First-principles data

Within optB86b-vdW, a neutral Pd vacancy in ScHfPtPd [F-43m] (32-atom cell) is found to have a N(E) within ~0.4 eV of EF of 0.870 states/eV per atom.
Within hybrid DFT (HSE06), TaSe₄ [C2/c, no. 15] is found to have a N(E) within ~0.4 eV of EF of 0.208 states/eV per atom.
N substituting for C (next to 3 Ta and 3 V) in CrVTaC₂ [R3m, no. 160] (1 in 14) was studied in DFT (r2SCAN), where its N(E) within ~0.4 eV of EF equals 0.681 states/eV per atom.
A neutral Te vacancy (site 4 of 7) in Zr3TiSeTe7 [P3m1] (36-atom cell) was studied in DFT-LDA, where its N(E) within ~0.4 eV of EF equals 0.537 states/eV per atom.
Nb2Co2Al [C2/m] was studied in HLE17, where its N(E) within ~0.4 eV of EF equals 1.052 states/eV per atom.
A neutral Ti antisite on the Mo site in CuMoTiZr [F4̄3m, no. 216] (32-atom cell) was studied in HSE12s, where its N(E) within ~0.4 eV of EF equals 0.626 states/eV per atom.
Within hybrid DFT (HSE06), In substituting for Al (next to 4 Al, 2 Nb and 6 Ti) in Al₃NbTi₂ [Cmmm, no. 65] (1 in 18) is found to have a N(E) within ~0.4 eV of EF of 0.457 states/eV per atom.
Within HSE12, a neutral As vacancy in Al₄NPAs₂ [Pmm2, no. 25] (32-atom cell) is found to have a N(E) within ~0.4 eV of EF of 0.090 states/eV per atom.
NiCoCeLaN [Imma, no. 74] was studied in DFT (r2SCAN), where its N(E) within ~0.4 eV of EF equals 0.985 states/eV per atom, its spin polarization near the Fermi level equals 29.55 % and its largest local magnetic moment (spin contribution) equals 1.213 μ_B.
Within DFT (PBEsol), Ni₄Hf₃Si₄ [Immm, no. 71] is found to have a N(E) within ~0.4 eV of EF of 0.375 states/eV per atom.
Al substituting for Mg in Pd₂Mg₄Ca [P4₂/mnm, no. 136] (1 in 16) was studied in optB88-vdW, where its N(E) within ~0.4 eV of EF equals 0.409 states/eV per atom.
AlZnMg [P31m, no. 157] was studied in MN15-L, where its N(E) within ~0.4 eV of EF equals 0.331 states/eV per atom.